monoclinic (P21/c) Hf0.5Zr0.5O2 with Mg on 6.25% of the cation sites and Nb on 12.5% of the cation sites, stress-free, one quasi-random Hf13Zr13Nb4Mg2O64 cell | HSE06 on r2SCAN+rVV10 geometries (remark: not checked against measurements) | offset of the highest occupied level from that of the polar Pca2_1 phase, aligned at the anions -0.15 eV | ΔEC relative to the polar Pca21 phase (aligned at the anions) 0.03 eV
reaction MoH2Cp2* → MoHCp2* + H* on Mo(321) precovered with 10.8 O per nm², in-plane cell area 1.67 nm² | optB88-vdW//rev-vdW-DF2 (remark: the same calculation in rev-vdW-DF2 missed its lab check on clean surfaces' barriers; an adsorbate's ring lies on the surface, and has nearly left its metal; an adsorbed state may be short-lived; it may split as it lands; no saddle, as the path falls straight to the products) | top of the proposed energy profile, referenced to the adsorbed reactant 0.02 eV